Computed values

- orthorhombic AlYSi [Cmcm, No. 63], r2SCAN structure, axes a < c < b: hybrid DFT (HSE06) ρ₀λ product along a (constant mean free path approximation) 13.2 ×10⁻¹⁶ Ω m², resistivity–mean free path product for transport along b, constant-λ approximation 33.8 ×10⁻¹⁶ Ω m², c-axis ρ₀λ figure of merit in the constant-mean-free-path approximation 21.0 ×10⁻¹⁶ Ω m², constant-mean-free-path ρλ (harmonic mean over the three principal axes) 19.6 ×10⁻¹⁶ Ω m²
- OH-terminated amorphous Ta2O5 (4.7 OH nm⁻²), reaction O-H* + Ru(EtCp)(dmpd) → O-Ru(EtCp)* + Hdmpd (Ru(EtCp)(dmpd) = (2,4-dimethylpentadienyl)(ethylcyclopentadienyl)ruthenium), 1.27 nm² cell: optB88-vdW//r2SCAN+rVV10 (remark: r2SCAN+rVV10 missed its lab check on barriers; a lower path may exist; one patch of a glass that a learned potential made; the saddle may be that of another motion; the slab has a lower form) Ea from the adsorbed state 0.61 eV, transition-state energy relative to the separated reactants -0.99 eV
- formation of Hhfac* and HCOO* from hfac* and HCOOH* on Rh(111), Hhfac: hexafluoroacetylacetone (enol), hfac: hexafluoroacetylacetonate: harmonic transition-state theory on optB88-vdW//rev-vdW-DF2 (remark: the same calculation in rev-vdW-DF2 missed its lab check on barriers) log₁₀(k_−1/s⁻¹), reverse step, per site with θ = 1 for each reacting adsorbate, T = 300 °C 9.5
- a 5-atom Co cluster on bare GaN(10-10), lowest form found, unreacted with the surface: r2SCAN+rVV10 (remark: this method missed its lab check; its magnetic state differs between methods; the reference is hcp Co, though this method puts fcc lower) E_form per atom (vs. bulk metal) 1.36 eV
- ethanol on the clean Co(0001) surface, coverage 1.19 per nm², intact: rev-vdW-DF2 minimum O-Co distance between adsorbate O and surface Co 2.14 Å
- gaseous GaH2(NMe2), name: (dimethylamido)dihydridogallium: CCSD(T)//ωB97X-D3(BJ) vertical ionization energy 8.42 eV
- aqueous conversion of [Bi(NO3)(H2O)7]²⁺ (square antiprismatic, singlet, ligand bound by 1 O) to [Bi(NO3)(H2O)6]²⁺ (dodecahedral, singlet, ligand bound by 2 O), balanced by liquid water; ligand, in any protonation state: nitrate: r2SCAN-D4/SMD//B3LYP-D4 with no outer waters (remark: not checked against measurements) standard Gibbs free energy change at 25 °C -3.7 kJ mol⁻¹
- gas-phase dissociation InF3(NHMe2)⁺ (in loosely held pieces) → InF2(NHMe2) + F⁺: ωB97M-V//ωB97X-D3(BJ) (remark: not checked against measurements) ΔE_diss(0 K) 13.04 eV
- surface reaction cyclo[CH2CH2CH2CH2CH2CH2CHCH](ads) → cyclo[CH2CH2CH2CHCH2CH2CHCH](ads) + H(ads) on Cu(111): RPBE//rev-vdW-DF2 (remark: the reactant is unbound in this method, so this means little) Ea from the adsorbed reactant 1.93 eV
- Si(111), with one H on each top Si atom, etch step (*Si)SiH2(OH) + H(g) → *Si• + SiH3(OH)(g) (H• breaking the last Si-Si back bond), 1.15 nm² cell: r2SCAN+rVV10 (remark: its k-points omit Γ, so the gap may be too wide) vacuum-aligned HOMO level of the starting slab -5.25 eV, pre-reaction lowest unoccupied energy level of the slab with respect to vacuum -3.82 eV, highest occupied energy level of the slab relative to vacuum after the reaction step and removal of any gaseous product -5.06 eV, E_LUMO of the reacted slab (E_vac = 0, any gas product removed) -3.95 eV
- OH-terminated amorphous SiO2 (4.1 OH nm⁻²), (dimethylamino)dimethyl(octyl)silane adsorbed, 2.90 nm² cell: transition-state theory on optB88-vdW//r2SCAN+rVV10 (remark: not checked against measurements; crowded by its periodic images; one patch of a glass that a learned potential made; the slab has a lower form) activation energy for molecular desorption from the Arrhenius equation at 250 °C 1.60 eV, log10[k_des,mol (s⁻¹)] at 150 °C 1.0, log10[k_des,mol (s⁻¹)] at 250 °C 4.6, log10[k_des,mol (s⁻¹)] at 350 °C 7.1, log10[k_des,mol (s⁻¹)] at 450 °C 8.9
- monoclinic indium gallium zinc oxide [P2/m, No. 10], nitrogen-vacancy pair (N_O–V_O), with its cations ordered, on the O site with 2 Ga + 2 Zn neighbours at a mean 1.99 Å and the O site with 2 Ga + 2 Zn neighbours at a mean 1.99 Å, net spin 1 μB at charge +2 and 0 μB at charge +1, in a metastable form at charge +2: DD-r2SCAN (remark: the pair isn't bound at some charges; such barriers missed their lab check, and real ones can be far lower) ΔEb for electron capture, q = +2 (classical, from potential energy curves along the configuration coordinate) 0.60 eV, Eb (Marcus), electron capture, q = +2 0.74 eV, classical hole-capture energy barrier from the crossing of the configuration-coordinate curves, initial charge +1 0.02 eV, Marcus activation energy for hole capture by the defect in charge state +1 0.01 eV